Computed values

* CaI2 on PtO2: r²SCAN+rVV10 with HSE06 band edges CBO (CaI2 relative to PtO2) 2.34 eV
* PtSeTe on ZrNCl: r²SCAN+rVV10 with HSE06 band edges CBO (PtSeTe relative to ZrNCl) 0.856 eV
* Mo0.25W0.75S2 on WS2: r²SCAN+rVV10 with HSE06 band edges CBO (Mo0.25W0.75S2 relative to WS2) -0.101 eV
* Mo0.5W0.5S2 on PtTeS: r²SCAN+rVV10 with HSE06 band edges CBO (Mo0.5W0.5S2 relative to PtTeS) 1.19 eV
* MgCl2 on PdS2: r²SCAN+rVV10 with HSE06 band edges CBO (MgCl2 relative to PdS2) 2.21 eV
* WSTe/MoTeS vdW heterojunction: r²SCAN+rVV10 with HSE06 band edges (remark: unreliable, as it has next to no gap) CBO (WSTe relative to MoTeS) 1.31 eV
* PbBi2Te4/platinum disulfide vdW heterojunction: r²SCAN+rVV10 with HSE06 band edges CBO (PbBi2Te4 relative to PtS2) -0.766 eV
* tungsten ditelluride/phosphorene vdW heterojunction: r²SCAN+rVV10 with HSE06 band edges CBO (WTe2 relative to phosphorene) 0.158 eV
* gallium selenide/WTeS vdW heterojunction: r²SCAN+rVV10 with HSE06 band edges CBO (GaSe relative to WTeS) 1.02 eV
* cadmium bromide/HfSSe vdW heterojunction: r²SCAN+rVV10 with HSE06 band edges CBO (CdBr2 relative to HfSSe) 1.26 eV
* MoSeTe/MoxW1−xS2 (x = 0.5) vdW heterojunction: r²SCAN+rVV10 with HSE06 band edges CBO (MoSeTe relative to Mo0.5W0.5S2) 0.555 eV
* In2Se3-oct/tungsten disulfide vdW heterojunction: r²SCAN+rVV10 with HSE06 band edges CBO (In2Se3-oct relative to WS2) -1.45 eV
* yttrium oxybromide/tin disulfide vdW heterojunction: r²SCAN+rVV10 with HSE06 band edges CBO (YOBr relative to SnS2) 2.79 eV
* MoSi2N4/MoSSe vdW heterojunction: r²SCAN+rVV10 with HSE06 band edges CBO (MoSi2N4 relative to MoSSe) 0.0193 eV
* molybdenum diselenide/palladium diselenide vdW heterojunction: r²SCAN+rVV10 with HSE06 band edges CBO (MoSe2 relative to PdSe2) -0.130 eV
* tungsten diselenide/lead iodide vdW heterojunction: r²SCAN+rVV10 with HSE06 band edges CBO (WSe2 relative to PbI2) 0.735 eV
* hafnium nitride bromide/platinum diselenide vdW heterojunction: r²SCAN+rVV10 with HSE06 band edges CBO (HfNBr relative to PtSe2) 0.0681 eV
* cadmium chloride/WSTe vdW heterojunction: r²SCAN+rVV10 with HSE06 band edges CBO (CdCl2 relative to WSTe) -0.594 eV
* HfSe3 on WSeTe: r²SCAN+rVV10 with HSE06 band edges (remark: unreliable, as it has next to no gap) CBO (HfSe3 relative to WSeTe) -1.37 eV
* Mg(OH)2 on MoSTe: r²SCAN+rVV10 with HSE06 band edges CBO (Mg(OH)2 relative to MoSTe) 2.24 eV
* In2Se3-tet/platinum disulfide vdW heterojunction: r²SCAN+rVV10 with HSE06 band edges CBO (In2Se3-tet relative to PtS2) 0.248 eV
* bismuth oxychloride/germanium selenide vdW heterojunction: r²SCAN+rVV10 with HSE06 band edges CBO (BiOCl relative to GeSe) -1.50 eV
* MoxW1−xS2 (x = 0.25)/In2Se3-oct vdW heterojunction: r²SCAN+rVV10 with HSE06 band edges CBO (Mo0.25W0.75S2 relative to In2Se3-oct) 1.35 eV
* cadmium chloride/hafnium disulfide vdW heterojunction: r²SCAN+rVV10 with HSE06 band edges CBO (CdCl2 relative to HfS2) 1.35 eV